DFT results

r2SCAN on r2SCAN+rVV10 geometries predicts that a surface O atom (bonded to Hf, and to Zr of the adsorbate; 0.3 Å above the adsorbate-free surface's top heavy atom) beside the adsorbed product of the step O-H* + O-Zr(NMe2)3* → (O)2Zr(NMe2)2* + HNMe2 (earlier: Zr(NMe2)4 binds at O-H and loses NMe2 as HNMe2) on hydroxylated monoclinic HfO2(-111), with 2.3 terminal OH and 2.3 bridging OH per nm² (coverage 0.76 per nm²) (remark: the product may have lower forms) has a Bader charge of O (ground state) of -1.22 e and a Bader charge of O (with the core hole, counting its charge) of -0.74 e. r2SCAN on r2SCAN+rVV10 geometries predicts that an O atom (in Cl2MoO2; bonded to Mo) of reacted MoO2Cl2 (turned into Cl2FMoO2 (with F from the slab, on F and Ti)) on fluorinated anatase TiO2(101), with 5.2 terminal F and 5.2 bridging F per nm² (coverage 0.86 per nm²) (remark: other products may be lower) has a Bader charge of O (ground state) of -0.64 e, a Bader charge of O (with the core hole, counting its charge) of -0.44 e and an adsorbate's gain of Bader electrons with the core hole (which overstates the charge transfer) of 0.29. r2SCAN on r2SCAN+rVV10 geometries gives a surface O atom (bonded to 2 Al, and to In of the adsorbate; 2.2 Å below the adsorbate-free surface's top heavy atom) beside the adsorbed product of the step O-H* + InMe3 → O-InMe2* + CH4 on amorphous Al2O3 with 7.2 OH groups/nm² (adsorption density 0.90 nm⁻²) (remark: one small patch, and a learned potential made the glass; the surface is metastable, as it has a lower form; the product may have lower forms) a Bader charge of O (ground state) of -1.58 e and a Bader charge of O (with the core hole, counting its charge) of -0.92 e. r2SCAN predicts that a Ga-on-Hf substitution neighboring a W-on-Hf substitution in ordered Hf0.5Zr0.5O2 [Pc] (polar orthorhombic phase, Hf and Zr in alternate (001) planes, charge +1, atom: O with 1 Ga at 2.07 Å, 1 W at 2.18 Å and 2 Zr at 2.18 to 2.39 Å, 2.1 Å from the defect) has a Bader charge of O (ground state) of -1.28 e and a change in the Bader charge of O (from the perfect crystal) of 0.06 e. r2SCAN on r2SCAN+rVV10 geometries predicts that an O atom (bonded to H and C, and to Si of the surface; donating an H bond to N) of intact adsorbed EtOH on amorphous Si3N4 with surface densities of 4.3 F per nm² and 4.3 NH per nm² (adsorption density 0.86 nm⁻²) (remark: one small patch, and a learned potential made the glass; the surface is metastable, as it has a lower form) has a Bader charge of O (ground state) of -1.30 e, a Bader charge of O (with the core hole, counting its charge) of -0.80 e and an adsorbate's gain of Bader electrons with the core hole (which overstates the charge transfer) of 0.19. r2SCAN on r2SCAN+rVV10 geometries gives an O atom (in O2Ru; bonded to Ru) of reacted RuO4 (split into O2Ru (on Si) and 2 × O (on Si)) on F-covered Si(100)-p(2×1) with all dimers doubly occupied (one F per dimer Si) (adsorption density 0.85 nm⁻²) (remark: other products may be lower) a Bader charge of O (ground state) of -0.56 e. r2SCAN gives interstitial O in Nb4N3 [I4/mmm] (most stable site, O takes a site of N and pushes that atom out, O next to 6 Nb, host N displaced off the lattice sites) a Bader charge of O of -1.42 e and a Bader volume of O of 10.0 Å³. r2SCAN gives Mg on In's site next to Zn on In's site in bixbyite In2O3 [Ia-3] (charge 0, on the In site with 6 O at 2.13 to 2.23 Å) a Bader charge of O (one atom 1.1 Å from the defect's centre) of -1.35 e, a Bader charge of O (one atom 2.0 Å from the defect's centre) of -0.76 e, a Bader charge of O (one atom 2.6 Å from the defect's centre) of -1.34 e, a Bader charge of In (one atom 2.7 Å from the defect's centre) of 1.93 e, a Bader charge of O (mean over 2 atoms 2.8 Å from the defect's centre) of -1.27 e and a Bader charge of O (one atom 3.0 Å from the defect's centre) of -1.34 e. r2SCAN gives an O atom (bonded to 1 Al at 1.76 Å and 2 Mo at 2.06 to 2.10 Å; 3.6 Å from the defect's centre; 1.9 Å into the amorphous Al2O3 from the electrode's outer plane) at interstitial C (in the electrode's outer plane) in a stack of amorphous Al2O3 capacitor with Mo(110) electrodes and 6.2 excess O atoms per nm² (remark: one small model of the interface; the stack has a lower, rebuilt form; includes a wider rearrangement of the stack) a Bader charge of O (ground state) of -1.39 e and a gain of electrons on the atom with a core hole (in the bands within about 1 eV of the Fermi level) of -0.03. r2SCAN predicts that silica [P4_2/mnm] (rutile prototype, Strukturbericht C4) has a Bader charge of O (on the site beside 3 Si) of -1.64 e and a Bader charge of Si (on the site beside 6 O) of 3.27 e. r2SCAN predicts that a Sc-on-La substitution in hexagonal lanthanum oxide [P-3m1] (charge 0, atom: O with 1 Sc at 2.02 Å and 3 La at 2.38 Å, 2.0 Å from the defect) has a Bader charge of O (ground state) of -1.35 e and a change in the Bader charge of O (from the perfect crystal) of 0.01 e. r2SCAN on r2SCAN+rVV10 geometries gives an O atom (bonded to H and C, and to Zn of the surface; donating an H bond to O) of intact adsorbed EtOH on bare wurtzite ZnO(10-10) (coverage 0.75 per nm²) a Bader charge of O (ground state) of -1.25 e, a Bader charge of O (with the core hole, counting its charge) of -0.75 e and an adsorbate's gain of Bader electrons with the core hole (which overstates the charge transfer) of 0.23. r2SCAN on r2SCAN+rVV10 geometries predicts that an O atom (in C13H17HfO; bonded to C and Hf, and to Mo of the surface) of reacted Hf(MeCp)2Me(OMe) (split into C13H17HfO (on Mo and O) and CH3 (on Mo)) on p(2×1)-O/Mo(110) (0.5 ML, threefold hollow) (adsorption density 0.55 nm⁻²) (remark: other products may be lower) has a Bader charge of O (ground state) of -1.21 e, a Bader charge of O (with the core hole, counting its charge) of -0.74 e and an adsorbate's gain of Bader electrons with the core hole (which overstates the charge transfer) of 0.46. r2SCAN predicts that a F-on-O substitution neighboring an O vacancy in zircon-type ZrSiO4 (charge +1, atom: O with 1 Si at 1.65 Å and 2 Zr at 2.14 to 2.25 Å, 2.4 Å from the defect) has a Bader charge of O (ground state) of -1.49 e and a change in the Bader charge of O (from the perfect crystal) of -0.01 e. r2SCAN gives a La-on-Zr substitution neighboring a Ti-on-Zr substitution in monoclinic zirconia [P2_1/c] (defect charge of -1) a Bader charge of O (one atom 0.9 Å from the defect's centre) of -1.21 e, a Bader charge of O (one atom 2.1 Å from the defect's centre) of -1.28 e, a Bader charge of O (one atom 2.4 Å from the defect's centre) of -1.24 e, a Bader charge of O (one atom 2.6 Å from the defect's centre) of -1.35 e, a Bader charge of Zr (one atom 3.0 Å from the defect's centre) of 2.64 e and a Bader charge of Zr (one atom 3.1 Å from the defect's centre) of 2.65 e. r2SCAN gives a F-on-O substitution neighboring an O vacancy in cubic scandium oxide (defect charge of -3) (remark: leaves out electrons in basins with no nucleus) a Bader charge of O (one atom 3.0 Å from the defect's centre) of -1.39 e, a Bader charge of O (one atom 3.2 Å from the defect's centre) of -1.40 e, a Bader charge of O (mean over 2 atoms 3.3 Å from the defect's centre) of -1.40 e, a Bader charge of Sc (one atom 3.6 Å from the defect's centre) of 1.84 e, a Bader charge of Sc (one atom 3.7 Å from the defect's centre) of 1.69 e and a Bader charge of O (one atom 3.8 Å from the defect's centre) of -1.39 e.